AgCl3 (space group R-3m)
functional: HSE06
calculated band gap: 2.25 eV

2H-YCuO₂ (space group P6₃/mmc)
functional: HSE06
calculated band gap: 4.00 eV
observed: YCuO2 (phase not stated): optical gap = 3.5 eV

BaAu₂ (space group P6/mmm), with the lattice vectors of BaGe₂
functional: PBEsol+SOC
calculated band gap: 0.00 eV

CdI2-type VTe₂, +3% biaxial strain parallel to (0001)
functional: r2SCAN+rVV10
calculated band gap: 0.00 eV

L12 FePd₃
functional: PBEsol+SOC
calculated band gap: 0.00 eV
observed: band gap = 0 eV (a metal, no gap)

XeF2 (space group I4/mmm)
functional: HSE03
calculated band gap: 4.11 eV

Ti3Cu (space group Pm-3m), +1% biaxial strain in the (110) plane, other dimensions held
functional: rSCAN
calculated band gap: 0.00 eV

As₄Se₂S₃ (space group C2/c), -3.6% strain along [100], no Poisson relaxation
functional: revPBE0
calculated band gap: 1.91 eV